Computed values

Co3Si (space group Fm-3m) by r2SCAN meta-GGA → reflectivity for light of wavelength 450 nm 48 %, reflectivity for light of wavelength 550 nm 64 %, reflectivity for light of wavelength 633 nm 50 %, reflectivity for light of wavelength 650 nm 49 %
ordered TiIrCuGa0.5Al0.5 (space group No. 115) by r2SCAN meta-GGA → reflectivity for light of wavelength 450 nm 43 %, reflectivity for light of wavelength 550 nm 51 %, reflectivity for light of wavelength 633 nm 54 %, reflectivity for light of wavelength 650 nm 55 %
Y17Al12 (space group No. 217) by r2SCAN meta-GGA → reflectivity for light of wavelength 450 nm 55 %, reflectivity for light of wavelength 550 nm 58 %, reflectivity for light of wavelength 633 nm 58 %, reflectivity for light of wavelength 650 nm 59 %
Mg6Zn2In (space group No. 71) by r2SCAN meta-GGA → reflectivity for light of wavelength 450 nm 85 %, reflectivity for light of wavelength 550 nm 84 %, reflectivity for light of wavelength 633 nm 84 %, reflectivity for light of wavelength 650 nm 84 %
BaMg2In4Ga (space group R-3m) by r2SCAN meta-GGA → reflectivity for light of wavelength 450 nm 74 %, reflectivity for light of wavelength 550 nm 76 %, reflectivity for light of wavelength 633 nm 76 %, reflectivity for light of wavelength 650 nm 76 %
ScNi7 (space group No. 225) by r2SCAN meta-GGA → reflectivity for light of wavelength 450 nm 48 %, reflectivity for light of wavelength 550 nm 62 %, reflectivity for light of wavelength 633 nm 65 %, reflectivity for light of wavelength 650 nm 65 %
Mg3Ag4 (space group No. 139) by r2SCAN meta-GGA → reflectivity for light of wavelength 450 nm 81 %, reflectivity for light of wavelength 550 nm 74 %, reflectivity for light of wavelength 633 nm 73 %, reflectivity for light of wavelength 650 nm 73 %
Rh2PtZn4 (space group I4/mmm) by r2SCAN meta-GGA → reflectivity for light of wavelength 450 nm 58 %, reflectivity for light of wavelength 550 nm 64 %, reflectivity for light of wavelength 633 nm 60 %, reflectivity for light of wavelength 650 nm 59 %